First-principles data

formula	space group	theory	result
As2Cd2CsRb	P-3m1	PBEsol	C44 11.98 GPa; ν_VRH 0.242; polycrystalline longitudinal elastic wave velocity v_l 3.186 km s⁻¹; v_t (polycrystal) 1.860 km s⁻¹; Debye temperature derived from elastic moduli 191.9 K
FH2K3	P-3m1	PET-MAD-S 1.6 (machine-learned potential)	C44 17.37 GPa; ν_VRH 0.200; polycrystalline longitudinal elastic wave velocity v_l 4.588 km s⁻¹; v_t (polycrystal) 2.810 km s⁻¹; Debye temperature derived from elastic moduli 335.5 K
AlMgPdZr	F-43m	PBEsol	C44 69.11 GPa; Drude plasma energy ħω_p averaged over directions 4.494 eV; orientationally averaged ρλ figure of merit 13.78 10⁻¹⁶ Ω m²; ν_VRH 0.356
In5NAs4	R3m	PET-OMAD-S (machine-learned potential)	C44 21.62 GPa; ν_VRH 0.323; calculated Vickers hardness (empirical relation) 3.644 GPa; polycrystalline longitudinal elastic wave velocity v_l 3.999 km s⁻¹; v_t (polycrystal) 2.044 km s⁻¹; Debye temperature derived from elastic moduli 231.6 K
As2Ge2NbZr	P4mm	MACE-MPA-0 (machine-learned potential)	C44 67.90 GPa; ν_VRH 0.268; polycrystalline longitudinal elastic wave velocity v_l 5.753 km s⁻¹; v_t (polycrystal) 3.240 km s⁻¹; Debye temperature derived from elastic moduli 410.8 K
In2Mg6Ru	P-62m	MACE-MPA-0 (machine-learned potential)	C44 14.37 GPa; ν_VRH 0.302; polycrystalline longitudinal elastic wave velocity v_l 4.171 km s⁻¹; v_t (polycrystal) 2.219 km s⁻¹; Debye temperature derived from elastic moduli 266.9 K
CaO6Sc2Sn	R3	MACE-MPA-0 (machine-learned potential)	C44 68.17 GPa; ν_VRH 0.296; polycrystalline longitudinal elastic wave velocity v_l 7.299 km s⁻¹; v_t (polycrystal) 3.930 km s⁻¹; Debye temperature derived from elastic moduli 557.5 K
InBiTe2	R3m	MACE-MPA-0 (machine-learned potential)	C44 12.24 GPa; ν_VRH 0.296; polycrystalline longitudinal elastic wave velocity v_l 2.496 km s⁻¹; v_t (polycrystal) 1.343 km s⁻¹; Debye temperature derived from elastic moduli 135.5 K